Calculated properties

interstitial H in amorphous InGaZnO4 of low density (5.24 g/cm³)
functional: HSE06 (relaxed in HSE06)
remark: a learned potential made the glass; not checked against measurements; the RPA puts such levels lower in energy; some of its traps are shallow in r2SCAN, and may ionise in a larger cell
standard deviation among sites of the thermodynamic charge transition level (+1/-1): 0.23 eV
std. dev. of ε(+1/-1) across sites, each charge state taken after any hop to lower energy: 0.21 eV

missing oxygen atom in amorphous In-Ga oxide with an In-to-Ga atomic ratio of 3:1
functional: hybrid DFT (HSE06)
remark: a learned potential made the glass; not checked against measurements; the RPA puts such levels lower in energy; leaves out sites that trap nothing; some of its traps are shallow in r2SCAN, and may ionise in a larger cell
standard deviation among sites of the thermodynamic charge transition level (+2/0): 0.32 eV
std. dev. of ε(+2/0) across sites, each charge state taken after any hop to lower energy: 0.35 eV
σ[ε(+2/0)] over sites, both charges kept on one site: 0.29 eV

single F-for-O substitution in an amorphous oxide with cation composition In:Ga:Zn = 2:1:3
functional: HSE06 (relaxed in HSE06)
remark: a learned potential made the glass; not checked against measurements; some of its traps are shallow in r2SCAN, and may ionise in a larger cell
standard deviation among sites of the thermodynamic charge transition level (+1/-1): 0.34 eV

single Cl-for-O substitution in an amorphous oxide with cation composition In:Ga:Zn = 5:1:6
functional: DD-PBE0
remark: a learned potential made the glass; not checked against measurements; some sites trap no further electrons; some of its traps are shallow in r2SCAN, and may ionise in a larger cell
standard deviation among sites of the thermodynamic charge transition level (+1/-1): 0.40 eV

single N-for-O substitution in an amorphous oxide with cation composition In:Ga:Zn = 1:1:2
functional: HISS
remark: a learned potential made the glass; not checked against measurements, and a related check on crystals missed; a single hole may be bound too weakly
standard deviation among sites of the thermodynamic charge transition level (+1/0): 0.51 eV
standard deviation among sites of the thermodynamic charge transition level (0/-1): 0.37 eV
standard deviation over sites of the (+1/0) transition level above the valence band maximum: 0.51 eV
standard deviation over sites of the (0/-1) transition level above the valence band maximum: 0.35 eV

an O vacancy in amorphous In-Ga-Zn oxide (In:Ga:Zn = 1:3:2)
functional: DFT (r2SCAN)
remark: a learned potential made the glass; not checked against measurements; the RPA puts such levels lower in energy
standard deviation among sites of the thermodynamic charge transition level (+2/0): 0.34 eV
std. dev. of ε(+2/0) across sites, each charge state taken after any hop to lower energy: 0.36 eV
σ[ε(+2/0)] over sites, both charges kept on one site: 0.35 eV

O vacancy holding one H in amorphous In-Ga oxide (In:Ga = 2:1)
functional: DD-PBE0
remark: a learned potential made the glass; not checked against measurements; leaves out sites that trap nothing; some of its traps are shallow in r2SCAN, and may ionise in a larger cell
standard deviation among sites of the thermodynamic charge transition level (+1/-1): 0.25 eV
std. dev. of ε(+1/-1) across sites, each charge state taken after any hop to lower energy: 0.26 eV

O vacancy holding one H in amorphous In-Zn oxide (In:Zn = 1:2)
functional: DFT (r2SCAN)
remark: a learned potential made the glass; not checked against measurements; the RPA puts such levels lower in energy; some of its traps are shallow in r2SCAN, and may ionise in a larger cell
standard deviation among sites of the thermodynamic charge transition level (+1/-1): 0.25 eV
std. dev. of ε(+1/-1) across sites, each charge state taken after any hop to lower energy: 0.22 eV

H_i in a-In-Ga-O (In:Ga = 1:1)
functional: HISS
remark: a learned potential made the glass; not checked against measurements
standard deviation over sites of the (+1/-1) transition level (only hydride configurations counted for charge -1): 0.18 eV

interstitial H in amorphous Ga-Zn oxide (Ga:Zn = 5:1)
functional: DD-PBE0
remark: a learned potential made the glass; not checked against measurements; some of its traps are shallow in r2SCAN, and may ionise in a larger cell
standard deviation among sites of the thermodynamic charge transition level (+1/-1): 0.17 eV
std. dev. of ε(+1/-1) across sites, each charge state taken after any hop to lower energy: 0.17 eV

interstitial H in amorphous In2O3
functional: hybrid DFT (HSE06)
remark: a learned potential made the glass; not checked against measurements; the RPA puts such levels lower in energy; some of its traps are shallow in r2SCAN, and may ionise in a larger cell
standard deviation among sites of the thermodynamic charge transition level (+1/-1): 0.28 eV
std. dev. of ε(+1/-1) across sites, each charge state taken after any hop to lower energy: 0.27 eV

H_i in a-Ga-Zn-O (Ga:Zn = 1:5)
functional: DD-PBE0
remark: a learned potential made the glass; not checked against measurements; some of its traps are shallow in r2SCAN, and may ionise in a larger cell
standard deviation among sites of the thermodynamic charge transition level (+1/-1): 0.20 eV
std. dev. of ε(+1/-1) across sites, each charge state taken after any hop to lower energy: 0.21 eV

oxygen vacancy (V_O) in amorphous indium gallium zinc oxide with In:Ga:Zn = 3:2:1
functional: hybrid DFT (HSE06)
remark: a learned potential made the glass; not checked against measurements; the RPA puts such levels lower in energy; some of its traps are shallow in r2SCAN, and may ionise in a larger cell
standard deviation among sites of the thermodynamic charge transition level (+2/0): 0.30 eV
std. dev. of ε(+2/0) across sites, each charge state taken after any hop to lower energy: 0.29 eV
σ[ε(+2/0)] over sites, both charges kept on one site: 0.28 eV

O-site N in amorphous In-Zn mixed oxide ([In]:[Zn] = 1:1)
functional: HISS
remark: a learned potential made the glass; not checked against measurements, and a related check on crystals missed; a single hole may be bound too weakly
standard deviation among sites of the thermodynamic charge transition level (+1/0): 0.59 eV
standard deviation among sites of the thermodynamic charge transition level (0/-1): 0.32 eV
standard deviation over sites of the (+1/0) transition level above the valence band maximum: 0.62 eV
standard deviation over sites of the (0/-1) transition level above the valence band maximum: 0.36 eV

interstitial H in amorphous In-Ga oxide (In:Ga = 1:2)
functional: HISS
remark: a learned potential made the glass; not checked against measurements; some of its traps are shallow in r2SCAN, and may ionise in a larger cell
standard deviation among sites of the thermodynamic charge transition level (+1/-1): 0.23 eV
std. dev. of ε(+1/-1) across sites, each charge state taken after any hop to lower energy: 0.22 eV

oxygen vacancy (V_O) in amorphous indium gallium zinc oxide with In:Ga:Zn = 1:2:1
functional: HSE06 (relaxed in HSE06)
remark: a learned potential made the glass; not checked against measurements; the RPA puts such levels lower in energy
standard deviation among sites of the thermodynamic charge transition level (+2/0): 0.36 eV
std. dev. of ε(+2/0) across sites, each charge state taken after any hop to lower energy: 0.36 eV
σ[ε(+2/0)] over sites, both charges kept on one site: 0.33 eV

N on O's site in amorphous In-Ga-Zn oxide (In:Ga:Zn = 4:1:1)
functional: DFT (r2SCAN)
remark: a learned potential made the glass; not checked against measurements, and a related check on crystals missed; a single hole may be bound too weakly
standard deviation among sites of the thermodynamic charge transition level (+1/0): 0.37 eV
standard deviation among sites of the thermodynamic charge transition level (0/-1): 0.33 eV
standard deviation over sites of the (+1/0) transition level above the valence band maximum: 0.40 eV
standard deviation over sites of the (0/-1) transition level above the valence band maximum: 0.29 eV

F on O's site in amorphous In-Ga-Zn oxide (In:Ga:Zn = 2:1:2)
functional: hybrid DFT (HSE06)
remark: a learned potential made the glass; not checked against measurements; some sites trap no further electrons; some of its traps are shallow in r2SCAN, and may ionise in a larger cell
standard deviation among sites of the thermodynamic charge transition level (+1/-1): 0.29 eV

oxygen vacancy (V_O) in amorphous indium gallium zinc oxide with In:Ga:Zn = 1:1:4
functional: hybrid DFT (HSE06)
remark: a learned potential made the glass; not checked against measurements; the RPA puts such levels lower in energy; some of its traps are shallow in r2SCAN, and may ionise in a larger cell
standard deviation among sites of the thermodynamic charge transition level (+2/0): 0.36 eV
std. dev. of ε(+2/0) across sites, each charge state taken after any hop to lower energy: 0.33 eV
σ[ε(+2/0)] over sites, both charges kept on one site: 0.24 eV

missing oxygen atom in amorphous Ga-Zn oxide with an Ga-to-Zn atomic ratio of 2:1
functional: DFT (r2SCAN)
remark: a learned potential made the glass; not checked against measurements; the RPA puts such levels lower in energy
standard deviation among sites of the thermodynamic charge transition level (+2/0): 0.29 eV
std. dev. of ε(+2/0) across sites, each charge state taken after any hop to lower energy: 0.33 eV
σ[ε(+2/0)] over sites, both charges kept on one site: 0.28 eV

H_i in a-In-Zn-O (In:Zn = 1:5)
functional: DFT (r2SCAN)
remark: a learned potential made the glass; not checked against measurements; the RPA puts such levels lower in energy; some of its traps are shallow in r2SCAN, and may ionise in a larger cell
standard deviation among sites of the thermodynamic charge transition level (+1/-1): 0.21 eV
std. dev. of ε(+1/-1) across sites, each charge state taken after any hop to lower energy: 0.25 eV

F on O's site in amorphous In-Zn oxide (In:Zn = 1:3)
functional: DD-PBE0
remark: a learned potential made the glass; not checked against measurements; some sites trap no further electrons; some of its traps are shallow in r2SCAN, and may ionise in a larger cell
standard deviation among sites of the thermodynamic charge transition level (+1/-1): 0.49 eV

single N-for-O substitution in an amorphous oxide with cation composition In:Ga:Zn = 3:1:1
functional: hybrid DFT (HSE06)
remark: a learned potential made the glass; not checked against measurements, and a related check on crystals missed; a single hole may be bound too weakly
standard deviation among sites of the thermodynamic charge transition level (+1/0): 0.31 eV
standard deviation among sites of the thermodynamic charge transition level (0/-1): 0.40 eV
standard deviation over sites of the (+1/0) transition level above the valence band maximum: 0.28 eV
standard deviation over sites of the (0/-1) transition level above the valence band maximum: 0.38 eV

two H sitting in one O vacancy of amorphous In-Zn oxide having In:Zn = 5:1
functional: HISS
remark: a learned potential made the glass; not checked against measurements
standard deviation among sites of the thermodynamic charge transition level (+2/0): 0.17 eV
std. dev. of ε(+2/0) across sites, each charge state taken after any hop to lower energy: 0.16 eV